Computed values

* Cd2HgSeTe2 (space group Cm), (010) surface, 6.8 Å film: N12-SX electron affinity (EA) 3.6 eV
* YScInN3 (space group Pmmn), (010) face, 7.1 Å thick layer: HSE06 hybrid DFT electron affinity (EA) 2.0 eV
* GaNbO4 (space group I41md), (110) face, 9.3 Å thick layer: r²SCAN+rVV10 electron affinity (EA) 5.2 eV
* CaTl2I4 (space group C2/m), (100) face, 13.0 Å thick layer: DFT (PBEsol) (remark: doubtful: the cells may differ in a second way, such as a distortion that only some of them made, so their differences needn't come from the stated change) electron affinity (EA) 3.2 eV
* Ag2HfCl6, 2D sheet: DFT-LDA electron affinity (EA) 4.7 eV
* TlSe-type TlS, (101) face, 5.1 Å thick layer: DFT-LDA electron affinity (EA) 3.8 eV
* Na2TlNbO4 (space group I-42m), (100) face, 8.8 Å thick layer: r2SCAN meta-GGA electron affinity (EA) 3.4 eV
* TlBr (space group P63/mmc), (11-20) face, 11.2 Å thick layer: sX-LDA electron affinity (EA) 3.1 eV
* HgGa4As4S (space group R3m), (11-20) surface, 8.0 Å film: r²SCAN+rVV10 electron affinity (EA) 3.9 eV
* AcZnAsO (space group P4/nmm), (101) face, 7.6 Å thick layer: r2SCAN meta-GGA electron affinity (EA) 1.5 eV
* Ca3TaN3 (space group Cmcm), (001) face, 5.1 Å thick layer: BLYP electron affinity (EA) 0.9 eV
* ScInZnSe3 (space group Cmcm), (110) face, 7.5 Å thick layer: vdW-DF electron affinity (EA) 3.3 eV
* BaSrCdPBi (space group Cmc21), (100) face, 9.2 Å thick layer: HISS electron affinity (EA) 2.8 eV
* NaAuO2 (space group Cmcm), (100) face, 7.2 Å thick layer: r2SCAN meta-GGA electron affinity (EA) 3.6 eV
* Cd3Zn2SeTe4 (space group R3m), (11-20) face, 8.8 Å thick layer: DFT (PBEsol) electron affinity (EA) 3.9 eV
* NbPo2H (space group R3m), sheet, 1 layer: rVV10 electron affinity (EA) 3.6 eV
* AgCuAl2S4 (space group I-42m), (100) surface, 5.3 Å film: HSE06 hybrid DFT electron affinity (EA) 4.8 eV
* ZnWO4 (space group P21/c), (010) surface, 9.3 Å film: r²SCAN+SOC electron affinity (EA) 4.5 eV
* SrIn2N2 (space group P63/mmc), (11-20) face, 7.0 Å thick layer: BEEF-vdW electron affinity (EA) 3.3 eV
* Al2GeS (space group I-42d), (110) face, 9.9 Å thick layer: EV93 electron affinity (EA) 4.1 eV
* Zr3S5Te (space group P31m), 2D sheet, 2-layer stack: HISS electron affinity (EA) 5.0 eV
* HgGa4Sb4Te (space group R3m), (11-20) surface, 6.5 Å film: DFT-LDA electron affinity (EA) 4.7 eV
* TeSe2 (space group R-3m), 2D sheet, 1-layer slab: PBEsol+D3(BJ) electron affinity (EA) 5.2 eV
* KLiZnO2 (space group C2/m), (100) surface, 9.3 Å film: HISS electron affinity (EA) 0.8 eV
* KIBr2 (space group R-3m), (11-20) face, 7.9 Å thick layer: HISS electron affinity (EA) 3.4 eV
* Ge3C2 (space group Imm2), (110) face, 11.4 Å thick layer: r2SCAN meta-GGA electron affinity (EA) 4.5 eV
* Ga2AlP2Sb (space group Cm), (010) face, 6.0 Å thick layer: TASK electron affinity (EA) 4.6 eV
* NaFeO6I (space group P312), (11-20) face, 10.0 Å thick layer: PBEsol+U electron affinity (EA) 6.4 eV
* Hf2Pt2S3Se5, neutral selenium-site vacancy (site 2 of 3) in a sheet, 36-atom simulation cell: r2SCAN meta-GGA (remark: doubtful) electron affinity (EA) 5.0 eV
* InBiSe2 (space group R-3m), (10-10) face, 6.1 Å thick layer: HSE06 hybrid DFT electron affinity (EA) 3.8 eV
* Sb2SeTe2 (space group C2/m), sheet, 1 layer: r²SCAN+D3(BJ) electron affinity (EA) 4.3 eV
* Cu2InAlSe4 (space group I-42m), (100) face, 11.3 Å thick layer: HSE06 hybrid DFT electron affinity (EA) 3.9 eV